First-principles data

monoclinic HfO<sub>2</sub>, yttrium-tungsten pair (Y<sub>Hf</sub>–W<sub>Hf</sub>), charge 0, spin 1/2, about C1 symmetry, nucleus: Y with 7 O at 2.16 to 2.35 Å, part of the defect, 3.31 Å from the atom with the most spin
functional: DFT-HSE06
integrated spin magnetization in the atom's Voronoi volume: 0.001 electrons
spin-up minus spin-down s occupation in the atom's PAW sphere: 0.001 electrons
site-projected net spin of p character (PAW sphere): 0.001 electrons

rearranged form of amorphous Si3N4 with F and NH, one impact of a neutral 5 eV H atom, incident along the normal, on a line that passes 1.77 Å from H 0.7 Å above the top and 1.30 Å from N at the top, slab at 0 K, at the moment of the greatest force on the projectile
functional: DFT-r2SCAN
remark: not checked against measurements; one trajectory, not a mean; a learned potential made the glass
potential energy referenced to the undisturbed surface and a distant projectile: 3.31 eV

ordered Hf<sub>0.5</sub>Zr<sub>0.5</sub>O<sub>2</sub> (space group Pc), strontium incorporated on the hafnium sublattice (Sr<sub>Hf</sub>), polar orthorhombic phase, Hf and Zr in alternate (001) planes, charge -1, spin 1/2, about C1 symmetry, nucleus: Hf with 7 O at 2.04 to 2.25 Å, 3.15 Å from the atom with the most spin
functional: DD-PBE0 on HSE06 geometries
remark: this charge is never the stable one
integrated spin magnetization in the atom's Voronoi volume: -0.004 electrons

theta-Al2O3 (space group C2/m), interstitial Ar, in the lowest form on its migration path
functional: DFT-PBEsol
remark: not checked against measurements
defect relaxation volume for q = 0: 18.6 Å^3

monoclinic ZrO2 (space group P21/c), Ge on Zr's site next to Si on Zr's site, charge 0, C1 symmetry, local vibrational mode: the 2nd highest of 2, mainly a stretch of O-Si
functional: DFT-r2SCAN
remark: its lab check passed, but had no case like this
²⁸Si→³⁰Si isotope shift of the harmonic frequency for the defect's Si atom: -8.1 cm-1
harmonic isotopic shift on replacing ¹⁶O with ¹⁸O at a site 1.65 Å from the defect's Si: -25.9 cm-1

low quartz (SiO<sub>2</sub>), sulfur-arsenic pair (S<sub>O</sub>–As<sub>Si</sub>), charge 0, spin 1/2, about C1 symmetry, nucleus: O with 2 Si at 1.62 Å, 2.94 Å from the atom with the most spin
functional: r²SCAN on HSE06 geometries
¹⁷O NQCC: -5.43 MHz
integrated spin magnetization in the atom's Voronoi volume: 0.014 electrons

amorphous oxide with a metal composition of In:Ga:Zn = 1:4:1, In atom (bonded to 5 O at 2.08 to 2.29 Å), non-defective cell, melt-quench realization 5
functional: HSE06 on r²SCAN geometries
remark: such values missed their lab check, which had only other elements; a learned potential made the glass
nuclear quadrupole interaction constant C_Q(¹¹⁵In): -281 MHz

amorphous In-Ga oxide (In:Ga = 1:2), O atom (neighbours Ga at 1.82 Å (which has 4 O), Ga at 1.83 Å (4 O), In at 2.32 Å (5 O); 3.37 Å from the defect) at an O vacancy holding one H (charge +1; as H on metal; the missing O was bonded to 1 In and 2 Ga; nearest metals Ga at 1.9 Å, In at 2.2 Å, Ga at 2.3 Å, Ga at 3.1 Å and Ga at 3.7 Å)
functional: HSE06 ΔSCF on r²SCAN geometries
remark: not checked against measurements; a learned potential made the glass; without the cell's charged background, about 0.2 eV higher per unit of positive charge
ΔBE(O 1s) relative to the O mean in the defect-free film: 0.12 eV

Si(100)(2×1) with 0.5 ML NH<sub>2</sub> and 0.5 ML H paired on each dimer, with NH<sub>2</sub> confined to one side of the row, reacted HCOOH (inserted into a surface Si-Si bond), coverage = 0.85/nm2
functional: r²SCAN on r²SCAN+rVV10 geometries
remark: other products may be lower
ΔE<sub>vac</sub> (adsorbate-covered minus adsorbate-free surface): -0.05 eV

interstitial Si near the interface of Si4O5N2 on Si(001), 1.6 Å into the Si from interface 1, bonded to 5 Si at charge +2, bonded to 4 Si at charge -1, Fermi level at the VBM of Si, against Si
functional: DFT-r2SCAN
remark: one site in one model; the defect moves or rebonds away from this site; its depth differs with its charge; not checked against measurements
formation energy, charge state +2: 3.20 eV

Ge(100)-(2×1) saturated with coadsorbed OH and H (one of each per dimer, OH in a same-side arrangement along the row), etch step (*Ge)2(*GeH)Ge(OH) + HCl(g) → (*Ge)2(*GeH)GeCl + H2O(g) (HCl replacing OH), Ge site (starting bonds O 1.80, Ge 2.44, Ge 2.45, Ge 2.52 Å) whose 1.80 Å bond is broken, cell area 1.28 nm²
functional: HSE06-D3(BJ)//r²SCAN+rVV10 with a ωB97M-V cluster correction
remark: not checked against measurements; a proton is already shared or passed in the adsorbed state
initial-state adsorption energy E<sub>ad</sub> (negative for binding): -0.69 eV

selenium-substituted Zn<sub>0.67</sub>Mg<sub>0.33</sub>O in the layered hexagonal structure held planar, with 4.17% of anion sites occupied by Se, fully relaxed Zn<sub>32</sub>Mg<sub>16</sub>O<sub>46</sub>Se<sub>2</sub> supercell, one special quasi-random structure
functional: HSE06 on r²SCAN+rVV10 geometries
remark: not checked against measurements
VBM position with the wurtzite VBM as zero, anion-aligned: 0.29 eV
CBM relative to wurtzite CBM (aligned at the anions): 0.09 eV

dissociation of adsorbed CH<sub>3</sub>CH<sub>2</sub>OH into adsorbed CH<sub>3</sub>CHOH and H on CO-precovered Ru(0001) (9.8 CO per nm²), in-plane cell area 1.02 nm²
functional: optB88-vdW//rev-vdW-DF2
remark: the same calculation in rev-vdW-DF2 missed its lab check on clean surfaces' barriers; includes a transfer of charge that depends on the cell, and is probably overstated; the barrier may be too high, as the path starts above the reactants' lowest state
E<sub>a</sub>,rev (from separately adsorbed products): 1.18 eV

P42/nmc tetragonal HfO<sub>2</sub> containing 6.25% silicon and 6.25% titanium on the metal sites, fully relaxed Hf<sub>28</sub>Si<sub>2</sub>Ti<sub>2</sub>O<sub>64</sub> supercell, one special quasi-random structure
functional: DFT-HSE06
remark: not checked against measurements; the tetragonal cell is distorted, and is tetragonal only on average; the cell is held, and may deform if free
direction-averaged optical permittivity: 4.42

reaction Rh(CH2CHCHCH2)(Cp)* + H* → Rh(CH2CHCHCH2)* + CpH* on Rh(100)
functional: optB88-vdW//rev-vdW-DF2
remark: the same calculation in rev-vdW-DF2 missed its lab check; an adsorbate's ring lies on the surface, and has nearly left its metal; the saddle is only one stage's, and another may be higher; DFT didn't follow the whole path
E<sub>a</sub> relative to separately adsorbed reactants: 0.86 eV

Cl/Si<sub>0.5</sub>Ge<sub>0.5</sub>(100)-(2×1) at a coverage of one Cl on each dimer atom, etch step Cl2(g) → Cl (held as an anion, near the surface but with no covalent bond to it) + Cl (on a further Ge and a further Si), with the surface's Ge-Si parted (the first reaction of Cl2 near the Si-Ge back bond of (*Ge)2(*GeCl)SiCl), near the site: one Ge that starts bonded to Si at 2.38, Ge at 2.44, Ge at 2.44 and Ge at 2.45 Å, 1.22 nm² cell
functional: r²SCAN+rVV10
remark: this method missed its lab check on barriers; another bond may react more easily; one random arrangement of the alloy
activation energy from the adsorbed state: 0.54 eV
transition-state energy minus the sum of the isolated reactant energies: 0.33 eV
activation energy of the reverse reaction: 0.66 eV
overall energy barrier (largest rise from any state to a later one): 0.54 eV